Formula & System & Functional & Remark & Total spin population on the C atoms [electrons] & Total spin population on the Ir atoms [electrons] & Total spin population on the Si atoms [electrons] \\
\hline
zinc-blende carborundum & iridium on the silicon site, 3C polytype, charge 0, spin 1/2, about Cs symmetry & hybrid DFT (HSE06) & probably depends on the cell's size & 0.37 & 0.26 & 0.37 \\